First-principles data

Calculations on an interstitial H defect in the near-interface region of model 2 of the SiO2/Si(001) stack (7.3 Å into the Si from interface 1, bonded to 2 Si at charge +1, bonded to 1 Si at charge -1, Fermi level at the VBM of Si, against H2 molecules) with r2SCAN (remark: one site in one model; not checked against measurements) yield a defect formation energy in charge state +1 of 1.05 eV and a defect formation energy in charge state 0 of 1.69 eV.

With optB88-vdW//r2SCAN+rVV10, we obtain for PCl3 adsorbed on Si(110):H with one Si–H bond per top-layer atom (lateral cell area: 1.25 nm²) (remark: not checked against measurements) a molecular adsorption energy (negative if bound) of -0.40 eV.